Simulation summary

α-Al2O3 in No. 167, Ca–N defect pair (CaAl–NO), charge -1, spin 1/2, about C1 symmetry, nucleus: Al with 5 O at 1.87 to 1.99 Å and 1 N at 1.90 Å, 1.9 Å from the atom with the most spin
functional: HSE
remark: the isotropic part lacks core polarization
isotropic component of the aluminum-27 hyperfine interaction: -29.5 MHz
²⁷Al anisotropic hyperfine constant b (A∥ = a + 2b): 1.16 MHz

wurtzite AlN in No. 186, O–Ti defect pair (ON–TiAl), charge +1, spin 1/2, about Cs symmetry, nucleus: Al with 4 N at 1.89 to 1.90 Å, 3.18 Å from the atom with the most spin, mean of 2 alike
functional: HSE
remark: the isotropic part lacks core polarization
isotropic component of the aluminum-27 hyperfine interaction: 3.68 MHz
²⁷Al anisotropic hyperfine constant b (A∥ = a + 2b): 0.66 MHz